Calculated properties

At the GGA-PBEsol level, Ru/Rh(111) (single Ru adatom, 0.25 ML I) (remark: the same calculation in r2SCAN+rVV10 missed its lab check on metal adatoms; functionals disagree on its spin; the added element's arrangement is assumed; one such structure, met by chance) shows an E_ad from the free atom, after surface incorporation or rearrangement of -5.579 eV. According to r2SCAN+rVV10, the Ru monomer on Cu(100) with a quarter of the first-layer atoms replaced by Pb (remark: this method missed its lab check on metal adatoms; the added element's arrangement is assumed; one such structure, met by chance) has an E_ad from the free atom, after surface incorporation or rearrangement of -5.503 eV.